Calculated properties

chlorinated monoclinic HfO2(-111), with 9.2 Cl per nm², reaction Hf(dmae)2* + 2 Cl* → Hf vacancy + HfCl2(dmae)2(g) (dmae = 2-dimethylaminoethoxide) at a top Hf atom (originally bonded to 4 O and 3 Cl), 1.31 nm² cell; HSE06-D3(BJ)//r2SCAN+rVV10 (remark: not checked against measurements; includes the strain of a crowded layer; may include a rearrangement of the surface); desorption energy of the etch product: 2.47 eV
O interstitial in amorphous In-Ga-Zn-O (In:Ga:Zn = 3:1:2), charge -2, as an oxide ion, with O bonded to Zn at 1.93 Å, In at 2.15 Å, In at 2.15 Å, In at 2.16 Å; r2SCAN (remark: a learned potential made the glass); highest harmonic wavenumber of the defect's atoms, with the host held: 586 cm-1; Bader charge of that O: -1.28 e
near-interface Si vacancy in SiO<sub>2</sub>/Si(110), 6.7 Å into the Si from interface 1, Si coordination 4; HSE06 (remark: one site in one model; this method missed its lab check); isotropic Si-29 hyperfine coupling of the atom with the most spin (charge state +1): -234.0 MHz
Ruddlesden-Popper Sr3Ti2O7 with 1 La for Sr and 1 Sc for Ti in 2 formula units, lowest arrangement found, stress-free, space group P1, the ideal Ruddlesden-Popper cell's axes a ≤ b; LDA (remark: the same calculation in r2SCAN+rVV10 missed its lab check; the cell is polar, so this may be a frozen ferroelectric's response); soft-mode frequency along a: 100 cm-1; soft-mode frequency along b: 123 cm-1; soft-mode frequency along c: 200 cm-1; soft-mode share of the ionic permittivity along a: 0.14; soft-mode share of the ionic permittivity along b: 0.23; soft-mode share of the ionic permittivity along c: 0.19
Al(CH<sub>3</sub>)Br<sub>2</sub>* → AlBr<sub>2</sub>* + CH<sub>3</sub>* reaction on aluminum-terminated γ-TiAl(110); RPBE//rev-vdW-DF2; activation barrier from the adsorbed reactant: 0.36 eV; energy of the transition state relative to the gas-phase reactant: -0.63 eV
Σ13[001](510) symmetrical tilt grain boundary in body-centered cubic molybdenum; r2SCAN (remark: not checked against measurements); work of separation: 4.90 J/m²
gas-phase reaction Ta(SiH3)F4 → Ta(SiH3)F3 + F; a collision-limit estimate on ωB97M-V//PBE0-D3(BJ) (remark: not checked against measurements); log10 of an upper bound on the high-pressure rate constant in s⁻¹ (200 °C): -45.0; log10 of an upper bound on the high-pressure rate constant in s⁻¹ (300 °C): -34.0; log10 of an upper bound on the high-pressure rate constant in s⁻¹ (400 °C): -26.3
fluorine-doped silicate glass (SiOF) with 7 at% F (Si<sub>36</sub>F<sub>8</sub>O<sub>68</sub> supercell), one Cl2 molecule; transition-state theory on r2SCAN on r2SCAN+rVV10 geometries (remark: not checked against measurements; the glass is a bond-switching model; uncertain by an order of magnitude or more; a real film may be far more permeable); log10 of the permeability in mol/(m s Pa) (dilute gas, 200 °C, median over 5 cells): -31.5; log10 of the permeability in mol/(m s Pa) (dilute gas, 400 °C, median over 5 cells): -26.9; log10 of the permeability in mol/(m s Pa) (dilute gas, 900 °C, median over 5 cells): -22.1
ZrO<sub>2</sub> with the monoclinic P21/c structure and dual cation substitution by In (6.25%) and Ta (6.25%), zero stress, one Zr<sub>28</sub>In<sub>2</sub>Ta<sub>2</sub>O<sub>64</sub> special quasirandom structure (SQS); r2SCAN; mean static permittivity (at fixed strain): 20.5; lowest principal static permittivity (at fixed strain): 16.7; middle principal static permittivity (at fixed strain): 21.5; highest principal static permittivity (at fixed strain): 23.1
wurtzite GaN with substitutional Mg (2.08% of cations) and substitutional O (2.08% of anions), σ = 0, Ga<sub>47</sub>MgN<sub>47</sub>O SQS (one configuration), homogeneous P reversal, wurtzite → h-BN-like → inverted wurtzite; LDA (remark: the same calculation in r2SCAN+rVV10 missed its lab check; real films switch at far lower fields); intrinsic coercive field from the path's steepest slope (forward): 40.6 MV/cm; intrinsic coercive field from the path's steepest slope (backward): 40.5 MV/cm
thermally activated (plasma-free) ALD of NiSi<sub>2</sub> on NiSi<sub>2</sub>(111) with Si termination, half-cycles in the order Ni(PF<sub>3</sub>)<sub>4</sub>, Si<sub>3</sub>H<sub>8</sub>, doses: 10 Pa for 2 s then 100 Pa for 10 s, with 5 s purges; a mean-field microkinetic model on optB88-vdW//rev-vdW-DF2 (worse than guessing on published processes) (remark: this model missed its lab check; no growth of NiSi2; that may be false, as this functional puts deposition too far uphill); net Ni growth per cycle (200 °C): 0.00 atoms/nm²; net Si growth per cycle (200 °C): 0.00 atoms/nm²; net Ni growth per cycle (300 °C): 0.00 atoms/nm²; net Si growth per cycle (300 °C): 0.00 atoms/nm²; net Ni growth per cycle (400 °C): 0.00 atoms/nm²; net Si growth per cycle (400 °C): 0.00 atoms/nm²
near-interface O vacancy at Al<sub>2</sub>O<sub>3</sub> on cation-terminated In<sub>0.5</sub>Ga<sub>0.5</sub>As(001), 3.3 Å into the amorphous Al2O3 from interface 2, the lower cation-terminated (001) face of In0.5Ga0.5As against Al2O3, at a site bonded to 3 Al; HISS (remark: one site in one model; one charge is only metastable; a nearby site is lower; a lower state of another sort isn't counted; a lower structure may be missing; the same calculation in HSE06 missed its lab check); transition level above valence band of In0.5Ga0.5As (+2/+1): 2.11 eV; transition level above valence band of In0.5Ga0.5As (+2/0): 1.39 eV
In<sub>2</sub>O<sub>3</sub> in the amorphous state, O atom (bonded to 4 In at 2.12 to 2.42 Å), defect-free quenched configuration #3; LAK on r2SCAN geometries (remark: such values missed their lab check; a learned potential made the glass; the sign means little, as η is near 1); quadrupole coupling C_Q of ¹⁷O: 2.05 MHz
beta-silicon nitride, (V<sub>Si</sub>–O<sub>i</sub>) defect complex, charge -3, spin 1/2, about Cs symmetry, nucleus: N with 2 Si at 1.61 to 1.62 Å, 2.71 Å from the atom with the most spin, mean of 2 alike; r2SCAN on HSE06 geometries (remark: in a test radical the isotropic part was over 25% off the all-electron value); isotropic ¹⁴N hyperfine coupling a: 3.06 MHz; axial ¹⁴N hyperfine coupling b (A∥ = a + 2b): 1.36 MHz
SiH<sub>2</sub>Cl<sub>2</sub> on an a-InGaZnO<sub>4</sub> surface with an OH density of 6.9 nm⁻², coverage 0.86 per nm², reacted: split into SiH2Cl (on O) and Cl (on Ga), 1 Si-Cl bond opened; r2SCAN+rVV10 (remark: not checked against measurements; one small patch, and a learned potential made the glass; the surface is metastable, as it has a lower form; other products may be lower); reactive adsorption energy from the gas (negative if exothermic): -2.19 eV
wurtzite-type AlN with scandium substituted on 41.7% of the cation sites, (0001) growth plane, -1% biaxial strain, one quasi-random Al<sub>28</sub>Sc<sub>20</sub>N<sub>48</sub> simulation cell, free of domain walls; PBEsol (remark: not checked against measurements); elastic constant C11: 288 GPa; elastic constant C12: 153 GPa; elastic constant C13: 138 GPa; elastic constant C33: 170 GPa; elastic constant C44: 90 GPa
zincblende Ge<sub>0.5</sub>Si<sub>0.5</sub>, Ca<sub>Ge</sub>, ordered structure, charge state -2, off-center Ca, free-carrier scattering neglected, defect concentration 1 × 10²⁰ cm⁻³; HSE06 (partly with r2SCAN force constants) + T-matrix and Boltzmann transport (remark: the same calculation in r2SCAN missed its lab check on dopants that give free carriers; from a small supercell, whose images affect the defect strongly; the real, disordered material conducts heat much less well); mean phonon-defect scattering rate from the force-constant change alone (0.5 THz): 0.082 ns⁻¹; mean phonon-defect scattering rate from the force-constant change alone (1 THz): 1.6 ns⁻¹; mean phonon-defect scattering rate from the force-constant change alone (1.5 THz): 70 ns⁻¹; mean phonon-defect scattering rate from the force-constant change alone (2 THz): 67 ns⁻¹; mean phonon-defect scattering rate from the force-constant change alone (3 THz): 160 ns⁻¹; mean phonon-defect scattering rate from the force-constant change alone (4 THz): 130 ns⁻¹
amorphous In-Ga-Zn oxide (In:Ga:Zn = 5:1:3), O atom (bonded to 4 In at 2.15 to 2.22 Å) (the 3rd highest in coupling of 3 such), defect-free, quenched sample 1; LAK on r2SCAN geometries (remark: such values missed their lab check; a learned potential made the glass); quadrupole coupling C_Q of ¹⁷O: -2.25 MHz
rutile titanium dioxide, (H<sub>i</sub>–H<sub>i</sub>) defect complex, charge 0, spin 1, about C1 symmetry, nucleus: O with 3 Ti at 1.89 to 2.04 Å and 1 H at 2.02 Å, 5.73 Å from the atom with the most spin; HSE06; isotropic ¹⁷O hyperfine coupling a: 2.93 MHz; axial ¹⁷O hyperfine coupling b (A∥ = a + 2b): -1.38 MHz; quadrupole coupling eQVzz/h of ¹⁷O: -1.22 MHz; field-gradient asymmetry η: 0.64; net spin on the atom (in its Voronoi cell): 0.014 electrons; net s spin on the atom (in its PAW sphere): -0.001 electrons
adlayer of Cp on N-terminated ε-TaN(10-11), surface cell area 1.96 nm²; RPBE//rev-vdW-DF2 (remark: not checked against measurements); mean formation energy per adsorbate (3.6 per nm², against CH4(g) and H2(g)): 6.00 eV
aqueous conversion of [MoO2(C3H4O3)(OH)(H2O)]⁻ (distorted octahedral, singlet, ligand bound by 1 alcohol O and 1 carboxyl O) to [MoO2(C3H4O3)(OH)]⁻ (trigonal bipyramidal, singlet, ligand bound by 1 alcohol O and 1 carboxyl O), balanced by liquid water; ligand, in any protonation state: L-lactate; r2SCAN-D4/SMD//B3LYP-D4 with no outer waters (remark: not checked against measurements); standard Gibbs energy change at 25 °C: 0.6 kJ/mol
amorphous SiO2 with 4.1 OH per nm², reaction O-H* + AlMe3 → O-AlMe2* + CH4 (AlMe3 = trimethylaluminium) at a full inhibitor layer of acetic acid (bound by AcOH + OH* → C2H3O2* + H2O; 3.4 per nm²), 1.45 nm² cell, gas at 10 Pa; transition-state theory on r2SCAN+rVV10 (remark: not checked against measurements; one patch of a glass that a learned potential made; the slab has a lower form; with estimated vibrations); log10 of the net rate per site in s⁻¹, ignoring competing reactions (150 °C): 0.6; log10 of the net rate per site in s⁻¹, ignoring competing reactions (250 °C): 0.5; log10 of the net rate per site in s⁻¹, ignoring competing reactions (350 °C): 0.2
gaseous MoH, name: molybdenum monohydride; ωB97X-D3(BJ); Mo-H distance: 1.724 Å
Si(100)-p(2×2) (clean, buckled dimers), surface Si atom (bonded to 3 Si, and to S of the adsorbate; 0.3 Å below the adsorbate-free surface's top heavy atom) beside reacted SF4 (split into FS (on Si) and 3 × F (on Si)), adsorbate coverage of 0.85 per nm²; r2SCAN ΔSCF on r2SCAN+rVV10 geometries (remark: its lab check passed, but had no case like this; other products may be lower); core-level Si 2p3/2 binding energy (from the vacuum level of the adsorbate-free surface, calibrated to one measured line): 104.56 eV; core-level Si 2p3/2 binding-energy shift (relative to the substrate's own line): 0.32 eV; initial-state part of the Si 2p3/2 shift (relative to the substrate's own line): 0.11 eV; final-state (screening) part of the Si 2p3/2 shift (relative to the substrate's own line): 0.21 eV